Computed values

crystal	space group	method	result
orthorhombic Ti4AgAl3	Pmmm, orthorhombic	PET-OMAD-S (machine-learned potential)	shear modulus (Hill average) 50.83 GPa; Young's modulus (Hill average) 132.2 GPa; Poisson's ratio (Hill average) 0.301; longitudinal speed of sound in a polycrystal 5.995 km/s; transverse speed of sound in a polycrystal 3.200 km/s; elastic Debye temperature 423.2 K
rhombohedral Cd3Hg2S4Te	R3m, rhombohedral	Stillinger-Weber (force field)	shear modulus (Hill average) 28.26 GPa; Young's modulus (Hill average) 73.08 GPa; elastic constant C11 97.67 GPa; elastic constant C12 38.00 GPa; elastic constant C13 38.12 GPa; elastic constant C33 105.8 GPa
rhombohedral BaMg2Bi2O8	R-3, rhombohedral	PET-OMat-S+D3(BJ) (machine-learned potential)	shear modulus (Hill average) 30.15 GPa; Young's modulus (Hill average) 75.94 GPa; elastic constant C11 133.1 GPa; elastic constant C12 55.54 GPa; elastic constant C13 21.41 GPa; elastic constant C33 60.86 GPa
monoclinic Na2Sn2O5	C2/m, monoclinic	PBEsol	shear modulus (Hill average) 19.65 GPa; Young's modulus (Hill average) 51.60 GPa; Poisson's ratio (Hill average) 0.313; longitudinal speed of sound in a polycrystal 4.195 km/s; transverse speed of sound in a polycrystal 2.189 km/s
trigonal Pb2SnSSe2	P-3m1, trigonal	BEEF-vdW	shear modulus (Hill average) 27.44 GPa; Young's modulus (Hill average) 68.70 GPa; elastic constant C11 80.38 GPa; elastic constant C12 23.83 GPa; elastic constant C13 34.05 GPa
cubic RuIr7	Fm-3m, cubic	HSE06	shear modulus (Hill average) 279.3 GPa; Young's modulus (Hill average) 677.4 GPa; elastic constant C11 688.4 GPa; elastic constant C12 245.3 GPa; elastic constant C44 326.1 GPa; Poisson's ratio (Hill average) 0.213
trigonal MgCd2ZnO4	P3m1, trigonal	PBEsol	shear modulus (Hill average) 25.22 GPa; Young's modulus (Hill average) 70.38 GPa; elastic constant C11 140.8 GPa; elastic constant C12 87.79 GPa; elastic constant C13 94.22 GPa; elastic constant C33 186.9 GPa
monoclinic Nb4AsP3	Cm, monoclinic	PET-OMat-S (machine-learned potential)	shear modulus (Hill average) 99.92 GPa; Young's modulus (Hill average) 252.4 GPa; Poisson's ratio (Hill average) 0.263; longitudinal speed of sound in a polycrystal 6.788 km/s; transverse speed of sound in a polycrystal 3.848 km/s; elastic Debye temperature 499.4 K
NiAu5	Cmmm	EAM (force field)	shear modulus (Hill average) 34.37 GPa; Young's modulus (Hill average) 96.50 GPa; Poisson's ratio (Hill average) 0.404; longitudinal speed of sound in a polycrystal 3.442 km/s; transverse speed of sound in a polycrystal 1.383 km/s; elastic Debye temperature 184.8 K
tetragonal V4NbC4	I4/m, tetragonal	GFN1-xTB (tight binding)	shear modulus (Hill average) 100.7 GPa; Young's modulus (Hill average) 256.2 GPa; elastic constant C11 363.8 GPa; elastic constant C12 102.7 GPa; elastic constant C13 94.73 GPa; elastic constant C33 380.0 GPa
orthorhombic Co2RhNi3Mg6	Immm, orthorhombic	SevenNet-l3i5 (machine-learned potential)	shear modulus (Hill average) 32.28 GPa; Young's modulus (Hill average) 87.42 GPa; Poisson's ratio (Hill average) 0.354; longitudinal speed of sound in a polycrystal 5.211 km/s; transverse speed of sound in a polycrystal 2.477 km/s; elastic Debye temperature 342.0 K
Hf3CN2	Immm	PET-OMAD-S (machine-learned potential)	shear modulus (Hill average) 168.4 GPa; Young's modulus (Hill average) 413.1 GPa; Poisson's ratio (Hill average) 0.227; longitudinal speed of sound in a polycrystal 5.906 km/s; transverse speed of sound in a polycrystal 3.510 km/s; elastic Debye temperature 510.4 K